Computed values

rev-vdW-DF2 gives solid In(C5H15N2Si)3 (C5H15N2Si has SMILES CN(C)[N-][Si](C)(C)C) (molecular solid, space group: P-1, formula units per primitive cell: 4) an average In–N bond length of 2.135 angstrom, an intermolecular d_min(H···H) of 2.06 angstrom, a shortest intermolecular nitrogen–hydrogen contact distance of 2.67 angstrom and a shortest intermolecular carbon–hydrogen contact distance of 2.88 angstrom.
rev-vdW-DF2 predicts that solid In(iPr-amd)3 (molecular crystal, space group R3, 1 formula unit per primitive cell, an ordered model of a disordered crystal) has an average In–N bond length of 2.275 angstrom, a shortest intermolecular carbon–hydrogen contact distance of 2.82 angstrom, an intermolecular d_min(H···H) of 2.28 angstrom and an intermolecular d_min(C···C) of 3.44 angstrom.
rev-vdW-DF2 predicts that solid In(C17H30N3)(Me)2 (C17H30N3 has SMILES C1CCC(N=C([N-]C2CCCCC2)N2CCCC2)CC1) (molecular crystal, space group Pbcn, 4 formula units per primitive cell, hypothetical packing copied from the Al analogue) (remark: the real compound may be bridged, and far less volatile) has an average In–N bond length of 2.240 angstrom, an average In–C bond length of 2.190 angstrom, an intermolecular d_min(H···H) of 2.08 angstrom, a shortest intermolecular carbon–hydrogen contact distance of 2.80 angstrom, a shortest intermolecular nitrogen–hydrogen contact distance of 2.72 angstrom and a shortest intermolecular indium–carbon contact distance of 4.20 angstrom.